Calculated properties

v2-sregTM run on MnGa2Se4 [I-4], -2.4% biaxial strain in the (001) plane finished: magnetic moment per atom = 0.71 μB per atom